First-principles data

| formula | space group | theory | C44 [GPa] | C55 [GPa] | C66 [GPa] |
|---|---|---|---|---|---|
| Rb(H2SeO3)(HSeO3) | P212121 | r2SCAN meta-GGA | 13.8 | 12.0 | 10.8 |